Simulation summary

With r²SCAN, we obtain for monoclinic hafnium disulfide (space group P2<sub>1</sub>/m, no. 11) a VB1–VB2 splitting of 0.45 eV.